Calculated properties

| formula | case | functional | remark | result |
|---|---|---|---|---|
| free-standing Hf0.5Zr0.5O2 slab (parent phase: polar orthorhombic Pca21, orientation: (100), cation layers: 4) | polar axis c, Hf and Zr in alternate planes, with 2 × (O replaced by 2 F) on each face per 26 Å² cell | LDA on r2SCAN+rVV10 geometries | not checked against measurements; the bare film is only metastable | ΔE_rxn per O exchanged for 2 F (clean-slab reference, HF consumed, H2O formed, negative if favored) -2.342 eV |
| free-standing ZrO2 slab (parent phase: tetragonal P42/nmc, orientation: (112), cation layers: 8) | indexed on a 3.6 × 3.6 × 5.2 Å cell, with 4 H2O taken up on each face per 37 Å² cell | one-shot HSE06 on r2SCAN+rVV10 orbitals and geometries | the same calculation in r2SCAN+rVV10 missed its lab check; the bare film is only metastable; it may have no barrier to the lower form; only metastable | binding energy per adsorbed H2O relative to the pristine film (negative for favorable binding) -1.111 eV |
| a free-standing (011) film of 5 cation layers cut from polar orthorhombic (Pmn21) HfO2 | indexed on a 3.4 × 5.1 × 3.8 Å cell, with 1 HF taken up on each face per 43 Å² cell, faces named by its polarization as cut | r2SCAN on r2SCAN+rVV10 geometries | not checked against measurements; the film left that phase as it relaxed, and what it became depends on the search; rough, as the bare film leaves this phase | binding energy per adsorbed HF relative to the pristine film (negative for favorable binding) -2.197 eV |